Calculated properties

1. Mo$_{2}$TlO$_{2}$Cl$_{7}$ (space group P$\bar{1}$, No. 2), Sb replacing Mo (5-fold site), 1 in every 8 substituted: TASK cell spin magnetic moment 7.01 μB, maximum spin magnetic moment on a single atom 0.996 μB
2. HgTl$_{2}$CaF$_{6}$ (space group P1, No. 1), neutral Tl monovacancy (6-fold site), 30-atom supercell: PBEsol cell spin magnetic moment 1 μB, maximum spin magnetic moment on a single atom 0.319 μB
3. Sr$_{2}$AlNbO$_{6}$ (strontium aluminum niobate) (space group Fm$\bar{3}$m, No. 225), Se replacing Al, 1 in every 4 substituted: r²SCAN (remark: doubtful) cell spin magnetic moment 0.333 μB, maximum spin magnetic moment on a single atom 0.086 μB
4. Cr$_{4}$MnMgSe$_{8}$ (space group F$\bar{4}$3m, No. 216), neutral native Mg interstitial, 28-atom supercell: SCAN cell spin magnetic moment 36 μB, maximum spin magnetic moment on a single atom 4.314 μB
5. CaAgRhH6 (space group F-43m), neutral H vacancy, 72-atom cell: r²SCAN cell spin magnetic moment 1 μB, maximum spin magnetic moment on a single atom 0.173 μB
6. GeSiO$_{4}$ (space group I$\bar{4}$, No. 82), In replacing Si, 12.5% In doping: PBEsol cell spin magnetic moment 1 μB, maximum spin magnetic moment on a single atom 0.150 μB
7. ULa$_{6}$O$_{12}$ (space group R$\bar{3}$, No. 148), neutral H interstitial, 38-atom supercell: PBEsol cell spin magnetic moment 1 μB, maximum spin magnetic moment on a single atom 0.463 μB
8. HgSe (mercuric selenide) (space group P4$_{2}$/mnm, No. 136), Cu replacing Hg, 1 in every 16 substituted: r²SCAN (remark: doubtful) cell spin magnetic moment 0.500 μB, maximum spin magnetic moment on a single atom 0.142 μB
9. Sr4Hf3TiO12 (space group P-1), neutral Sr vacancy (8-fold site), 40-atom cell: r²SCAN (remark: doubtful: the moment doesn't fit the electron count, so bands are partly filled on this k-mesh) cell spin magnetic moment 1.778 μB, maximum spin magnetic moment on a single atom 0.509 μB
10. Ga$_{2}$CoIr (space group Fm$\bar{3}$m, No. 225), neutral H interstitial, 32-atom supercell: r²SCAN (remark: doubtful) cell spin magnetic moment 7.767 μB
11. cubic perovskite STO, Rh replacing Sr, 1 in every 8 substituted: r²SCAN (remark: doubtful: the cell's symmetry or starting geometry may have kept it from a lower structure) cell spin magnetic moment 3 μB, maximum spin magnetic moment on a single atom 2.449 μB
12. PbFCl-type calcium hydride chloride, Na replacing Ca, 1 in every 8 substituted: r2SCAN+D3(BJ) cell spin magnetic moment 1 μB, maximum spin magnetic moment on a single atom 0.117 μB